double perovskite barium zinc tungstate by r2SCAN → lattice mismatch strain on Ge(001) (best symmetry-preserving match) 1.3 %